DFT results

As2BiCd3Sb3Sn3 [No. 8] was studied in BLYP (remark: doubtful: it includes the strain energy of another functional's geometry), where its enthalpy of mixing ΔH_mix from the R3m end members CdSnAsSb and CdSnBiSb equals 1.097 meV/atom.